Compound & System & Theory & Remark & Result \\
\hline
AlCl2/Mo(110) & - & rev-vdW-DF2 & some starts fell apart, so it may be short-lived & net atoms-in-molecules (AIM) charge of the adsorbate -0.29 e; work-function difference between the surface with and without the adsorbate, one adsorbate per 1.12 nm² -0.11 eV; harmonic ν_max of the adsorbate 370 cm-1 \\
H2 adsorbed on Ru(0001) precovered with 1.3 chd per nm² & 1.59 nm² cell, chd: 1,3-cyclohexadiene & rev-vdW-DF2 & the search may have missed a lower arrangement of the layer & net atoms-in-molecules (AIM) charge of the adsorbate -0.08 e; Δφ on adsorption -0.11 eV; harmonic ν_max of the adsorbate 2172 cm-1 \\